First-principles data

zinc-blende GeSi (F$\bar{4}$3m, no. 216), Be on the Ge site, ordered model, q = -2, n$_{def}$ = 1×10²⁰ cm⁻³, without phonon-carrier scattering; HSE06 (partly with r²SCAN force constants) + T-matrix and Boltzmann transport (remark: the same calculation in r2SCAN missed its lab check on dopants that give free carriers; from a small supercell, whose images affect the defect strongly; the real, disordered material conducts heat much less well); lattice thermal conductivity at 300 K with defect scattering from the mass difference only 86.2 W/(m·K); κ$_{L}$ (300 K, defect IFC perturbation only) 109 W/(m·K)
gas-phase ion-pair formation e⁻ + MoO(Me-amd)2 → MoO(Me-amd)⁺ + Me-amd⁻ + e⁻, Me-amd: N,N'-dimethylacetamidinato; r²SCAN-D4//ωB97X-D3(BJ) (remark: not checked against measurements); 0 K thermochemical threshold energy 9.26 eV